## As3SY4 (space group I4/mmm)
r2SCAN, from the optical spectrum results
Drude plasma energy ħω_p: 3.82 eV